crystal	symmetry	case	functional	remark	result
cubic BaSnO3	Pm-3m	+1% uniaxial strain along [001]	CHGNet 0.3.0+D3(BJ) (machine-learned potential)	-	ΔE vs. the undeformed cell 0.858 meV atom⁻¹; uniaxial stress (tension positive) 1.904 GPa
Mg3 Sn1	Pm-3m	-	rSCAN	-	mean atomic volume 22.1 Å³/atom
Cd4 S6 Sn1	Cc	-	PBEsol	-	calculated band gap 1.06 eV
ZrTaNb2N4	P3m1	-	SevenNet-l3i5 (machine-learned potential)	-	bulk modulus B 315 GPa
Ga1 N1 Ni1 V2	P4/mmm	constrained to the Mn2NiGaN lattice	PBE	-	near-Fermi-level density of states (DOS, window half-width ≈ 0.2 eV) 0.485 states/eV per atom; maximum local spin moment 0.000 Bohr magnetons
O8 Ta1 V3	Amm2	uniaxially strained by +0.5% along [010]	MACE-MPA-0 (machine-learned potential)	-	ΔE vs. the undeformed cell 0.124 meV atom⁻¹; uniaxial stress (tension positive) 0.606 GPa
Al2 S1 Se1	-	2D sheet, constrained to the Ga2SeS lattice	HSE06@PBE	-	calculated band gap 2.93 eV
Mn1 Te1	P63/mmc	P = 0.5 GPa	PBEsol	-	relative volume change -1.242 %
C3 Ge2 Pb5	P3m1	-	r2SCAN	-	cell length a 3.771 Å; lattice constant c 19.44 Å; mass density 8.443 g/cm³; average nearest-neighbour interatomic distance 2.445 Å; min. Pb–1NN distance 2.281 Å; longest Pb–X distance (X = first-shell neighbor) 3.771 Å
Hf2 S2 Se1 Te1	-	2D sheet, in-plane ε_xx = ε_yy = +1%	LDA	doubtful	electron affinity 5.19 eV
Br2 Ca4 N1 Sb1	I-4m2	-	PBEsol	-	calculated band gap 1.35 eV
In2TeSe	-	sheet, +1% biaxial strain in its plane	r2SCAN	-	electron affinity 3.78 eV